DFT results

| compound | symmetry | system | theory | remark | result |
|---|---|---|---|---|---|
| CaZrN2 | R-3m | ordered P2/m structure with 50% unlike-atom pairs | hybrid DFT (HSE06) | doubtful: it includes the strain energy of another functional's geometry | configurational energy (R-3m ordering taken as zero) 0.005 meV per atom |
| Nb2MoCo6Al3 | P4/mmm | - | mBEEF | - | density of states N(E) averaged over approximately EF ± 0.4 eV 0.588 states/eV per atom |